[r²SCAN+U] Li2CoFe3O6 (space group P1): net moment = 0.08 μB/atom